Simulation summary

1. SnGe₂Se₂Te (Cmc2₁): PBEsol minimum optical phonon frequency ω_min at the Γ point (imaginary modes negative) 38.58 1/cm
2. ZrTaSi (zirconium tantalum silicide) (P4/nmm): optB88-vdW (remark: doubtful: it includes the strain energy of another functional's geometry) ΔHf -0.65 eV atom⁻¹
3. MgCdZn₄S₂Se₄ (P1): PBEsol conduction-band effective mass 0.12 m_e
4. BiInSb₂Se₆ (Cm): r²SCAN+D4 computed Eg 0.79 eV
5. Ag₄TeO₄S (P2₁3), As_{S} center, 1 in every 4 substituted: r²SCAN lattice constant a 8.759 Å, average distance from the dopant site to its 4 nearest neighbors 1.699 Å, ΔV/V (per-atom volumes) 0.627 %
6. InSnBr3 (R-3), (10-11) surface, 12.8 Å film: HSE06 computed Eg 2.46 eV
7. ordered Ga₀.₂Al₀.₈P₀.₈As₀.₂ (I4̄), V_{Ga}⁰ center, supercell of 40 atoms: r²SCAN net μ_spin per cell 3 μB, largest on-site spin moment 0.358 μB
8. Ba-Rh-Au compound Ba₈RhAu₄ (R3̄m), Pt_{Au} center (site 1 of 2), 1 in every 8 substituted: PBEsol near-Fermi-level density of states (DOS, window half-width ≈ 0.4 eV) 0.704 states/eV per atom
9. Ca-Au-Zn compound Ca₄AuZn (P4/mmm), (110)-oriented surface, thickness t = 10.3 Å: optB88-vdW (remark: doubtful) near-Fermi-level density of states (DOS, window half-width ≈ 0.2 eV) 0.998 states/eV per atom
10. Pd3Ni3AgAu2In6 (R3): r²SCAN crystal density 10.37 g/cm^3, mean distance to the closest neighbouring atom 2.646 Å, lattice constant a 7.562 Å, c 16.36 Å, average nearest-neighbor distance around Au (CN = 11) 2.869 Å, average nearest-neighbor distance around Ag (CN = 11) 2.871 Å
11. Sc-Ir-Pt-Zn compound Sc₄IrPt₂Zn (R3̄m), Mg_{Sc} center (8-fold site), 1 in every 16 substituted: vdW-DF-C09 (remark: doubtful: it includes the strain energy of another functional's geometry) energy of substitution 0.59 eV
12. Nb-W compound Nb₄W₅ (I4/mmm), (100)-oriented surface, thickness t = 19.2 Å: HISS computed Eg 0.00 eV